Computed values

| Formula | Space group | Case | Theory | Mean lattice thermal conductivity in grains of 50 nm at 300 K by the Boltzmann equation in a learned potential [W/(m K)] |
|---|---|---|---|---|
| PbPt2O6 | Pbcn | temperature: 300, grain: 50 | Boltzmann equation in PET-MAD, on a structure that the potential relaxed and DFT didn't | 4.30 |
| Zn2W3O8 | P6_3mc | temperature: 300, grain: 50 | Boltzmann equation in PET-MAD, on a structure that the potential relaxed and DFT didn't | 4.68 |
| FeAuO2 | R-3m | temperature: 300, grain: 50 | Boltzmann equation in PET-OMat, on a structure that the potential relaxed and DFT didn't | 8.90 |
| CuPtO2 | Pmna | temperature: 300, grain: 50 | Boltzmann equation in PET-OMat, on a structure that the potential relaxed and DFT didn't | 9.94 |